Computed values

r2SCAN with half a core hole gives the O atom (of those within 4 Å) whose 1s level changes most at an O vacancy (charge +2) in amorphous gallium zinc oxide with an atomic Ga:Zn ratio of 1:2 (remark: such values missed their lab check; a learned potential made the glass; most sites include a lasting rearrangement of the glass) an average shift in the center of gravity of the O K-edge absorption relative to the same atom without the defect (6 sites with 1 Ga and 2 Zn nearest neighbors) of -0.14 eV and an average shift in the center of gravity of the O K-edge absorption relative to the same atom without the defect (10 sites with 1 Ga and 3 Zn nearest neighbors) of -0.14 eV.

LAK with a full core hole on r2SCAN geometries predicts that the O atom (of those within 4 Å) whose 1s level changes most at an O vacancy (charge +2) in amorphous In-Ga-Zn oxide (In:Ga:Zn = 3:1:2) (remark: such values missed their lab check; a learned potential made the glass; some sites aren't minima in HSE06; some sites include a lasting rearrangement of the glass) has a mean O K-edge XAS centroid shift over 29 sites, relative to the same atom in the defect-free structure of -0.08 eV, a change in centroid energy of an atom's O K-edge absorption on introducing the defect, lowest of 29 sites of -0.90 eV, an O K-edge XANES centroid shift vs. the same atom without the defect (max of 29 sites) of 0.60 eV, a SD (1σ) of the shift in O K-edge XANES centroid energy over 29 sites of 0.28 eV, an O K-edge XANES centre-of-gravity shift relative to the defect-free host at the same atom, averaged over the 6 sites coordinated by 2 In, 1 Ga and 1 Zn of -0.17 eV and an average shift in the center of gravity of the O K-edge absorption relative to the same atom without the defect (5 sites with 2 In and 2 Zn nearest neighbors) of -0.05 eV.